Computed values

Task: estimate the r²SCAN+rVV10 result for an In atom (bonded to 3 Cl, and to 2 O of the surface) of intact adsorbed InCl3 on amorphous InGaZnO4 with 6.9 OH groups/nm² (adsorption density 0.86 nm⁻²) (remark: one small patch, and a learned potential made the glass; the surface is metastable, as it has a lower form; partly dissociated, with a bond stretched by over 18%; a bond of the surface opens).
Answer: shortest In–Cl bond 2.36 Å, longest In–Cl bond length 2.75 Å, minimum In–O bond distance to the substrate 2.07 Å, longest In–O bond length to the surface 2.20 Å and height above the topmost non-hydrogen atom of the adsorbate-free surface 0.2 Å

Q: What does r²SCAN+rVV10 give for an In atom (in Cl2In; bonded to 2 Cl, and to 3 Ir of the surface) of reacted InCl3 (split into Cl2In (on Ir) and Cl (on Ir)) on clean (111) surface of iridium (adsorption density 0.98 nm⁻²) (remark: other products may be lower)?
A: The shortest In–Cl bond is 2.31 Å, the longest In–Cl bond length is 2.65 Å, the minimum In–Ir bond distance to the substrate is 2.68 Å, the longest In–Ir bond length to the surface is 3.05 Å and the height above the topmost non-hydrogen atom of the adsorbate-free surface is 2.3 Å.

Task: estimate the r²SCAN+rVV10 result for an In atom (bonded to 3 Cl, and to O of the surface) of intact adsorbed InCl3 on amorphous SiO2 with 4.1 OH per nm² (coverage 0.69 per nm²) (remark: one small patch, and a learned potential made the glass; the surface is metastable, as it has a lower form).
Answer: shortest In–Cl bond 2.30 Å, longest In–Cl bond length 2.38 Å, adsorbate–substrate bond distance d(In–O) 2.19 Å and height above the topmost non-hydrogen atom of the adsorbate-free surface 1.1 Å

Q: What does r²SCAN+rVV10 give for an In atom (bonded to 3 Cl, and to Co and Si of the surface) of intact adsorbed InCl3 on (111)-oriented CoSi2 with a bare surface ending in the atomic planes Si, Co, Si (adsorption density 0.91 nm⁻²) (remark: at best metastable, as a reacted form is lower)?
A: The shortest In–Cl bond is 2.31 Å, the longest In–Cl bond length is 2.70 Å, the adsorbate–substrate bond distance d(In–Co) is 2.51 Å, the adsorbate–substrate bond distance d(In–Si) is 2.80 Å and the height above the topmost non-hydrogen atom of the adsorbate-free surface is 2.0 Å.